Simulation summary

Calculations on MnSiAs2O6 (P-1) with r²SCAN+U yield a magnetic moment of 0.00 μB/atom.
With r2SCAN meta-GGA, we obtain for FeAl2Te (P4/nmm) (remark: the magnetic order is undecided) a magnetic moment of 0.00 μB/atom.
Calculations on CuAl (Pnma) with r2SCAN meta-GGA yield a magnetic moment of 0.00 μB/atom.
Calculations on NpV2O6 (C2/m) with HSE06 hybrid DFT yield a magnetic moment of 0.00 μB/atom.
With HSE06 hybrid DFT, we obtain for RaAg2SiS4 (P3_121) a magnetic moment of 0.00 μB/atom.
Calculations on L21 YCu2In with r2SCAN meta-GGA yield a magnetic moment of 0.00 μB/atom.
Calculations on TbMo2SbO9 (C2/c) with r2SCAN meta-GGA (remark: 4f moments left out) yield a magnetic moment of 0.00 μB/atom.
With r2SCAN meta-GGA, we obtain for Nb6Si5 (Ibam) a magnetic moment of 0.00 μB/atom.
Calculations on η-Ti4Cu2O with r2SCAN meta-GGA (remark: the magnetic order is undecided) yield a magnetic moment of 0.32 μB/atom.
With r2SCAN meta-GGA, we obtain for CsSc4Se6 (Pmm2) a magnetic moment of 0.00 μB/atom.
Calculations on TlAsTeO6 (Imma) with r2SCAN meta-GGA yield a magnetic moment of 0.00 μB/atom.
With r2SCAN meta-GGA, we obtain for NaTl2Ba(BO3)3 (R3) a magnetic moment of 0.00 μB/atom.
Calculations on MgPd2Al (Fm-3m) with r2SCAN meta-GGA yield a magnetic moment of 0.00 μB/atom.
Calculations on RbHgI3 (P2_1/c) with r²SCAN+rVV10 yield a magnetic moment of 0.00 μB/atom.
With r²SCAN+U, we obtain for FeTi3TaO10 (P4_2nm) a magnetic moment of 0.00 μB/atom.
With r2SCAN meta-GGA, we obtain for Nb2HgC (P-3m1) a magnetic moment of 0.00 μB/atom.